Simulation summary

Formula & Space group & Case & Functional & Remark & Result \\
\hline
ordered Cd$_{0.8}$Hg$_{0.2}$S & I$\bar{4}$m2 & - & GGA-PBEsol & doubtful & static permittivity 12.1 \\
Al$_{2}$Be$_{2}$Si$_{2}$P$_{5}$N & P1 & -2.4% uniaxial strain parallel to [100] & HSE06 hybrid DFT & - & computed band gap 1.48 eV \\